At the PET-OMat-S (machine-learned potential) level, the (110) surface of antifluorite Rb2O (Fm-3m) (14.2 Å film) shows a surface energy per unit area of 0.20 J/m^2.